Calculated properties

compound; case; functional; remark; result
hydroxylated monoclinic HfO2(001), with 7.6 bridging OH per nm²; "C atom (bonded to O and 2 C; one of 2 alike) of intact adsorbed acetylacetone (enol), coverage 0.95 per nm²"; PBEsol ΔSCF on r2SCAN+rVV10 geometries; "its lab check passed, but had no case like this; at best metastable, as a reacted form is lower; less sure, as electrons probably drifted into a level that the hole pulls down"; core-level C 1s binding energy (from the vacuum level of the adsorbate-free surface, calibrated to one measured line) 292.38 eV
pristine W(110) slab; "band of the C-H stretch of CH3 bonded to N (the higher in wavenumber of 2 such; 2 modes per cell) at the reacting site after the step SiMe3(NMe2) → SiMe3* + NMe2*, computational cell 1.1 nm² in area"; rev-vdW-DF2; "not checked against measurements; the product may have lower forms"; infrared intensity (per cell, field normal to the surface) 43 km/mol